Simulation summary

Formula; Space group; Method; Remark; e14 coefficient [C/m²]; e15 coefficient [C/m²]; e31 coefficient [C/m²]; e33 coefficient [C/m²]
La3AuSiS7; P63; r²SCAN; signs depend on the cell's orientation; 0.09; 0.23; 0.39; -0.36